r2SCAN run on Rb2PdF3Cl (Amm2) finished: softest optical mode frequency at q = 0 (negative if unstable) = 69.44 1/cm
r2SCAN run on MgHg₅S₂Te₄ (P3m1) finished: softest optical mode frequency at q = 0 (negative if unstable) = 12.98 1/cm